Calculated properties

Co3 Ni1 Ru1 Si10 [#8], external pressure of 12 GPa
functional: r2SCAN+rVV10
density of states within about 0.4 eV of the Fermi level: 0.300 states/eV per atom

Mo1 S8 V1 W2 [#25], [001] axis strained uniaxially by +1%
functional: GFN1-xTB (tight binding)
density of states within about 0.4 eV of the Fermi level: 0.436 states/eV per atom
energy relative to the unstrained cell: 0.802 meV/atom
uniaxial stress, positive in tension: 1.477 GPa

Ba1 O9 Sr2 Zr3 [#164]
functional: LDA
remark: doubtful: it includes the strain energy of another functional's geometry
energy of formation: -3.62 eV per atom

S4 V1 W1, atomically thin sheet, biaxially strained in plane by +2.4%
functional: PBE+SOC
work function: 5.92 eV